compound	space group	case	method	remark	energy of substitution [eV]
AlAs	-	Fe atom occupying an Al lattice site, on 1 of 27 sublattice sites	HSE06	doubtful: it includes the strain energy of another functional's geometry	1.74
Ga3NAs2	#20	In atom occupying a Ga lattice site (next to 2 N), on 1 of 12 sublattice sites	PBEsol+D3(BJ)	doubtful: it includes the strain energy of another functional's geometry	0.50
Ca2Al2O5	Ima2	Ti substituting for Ca, 1 in 8	HSE06	-	1.97
GeCu2O4	C2/c	S substituting for O, 1 in 16	HSE06	doubtful: it includes the strain energy of another functional's geometry	2.79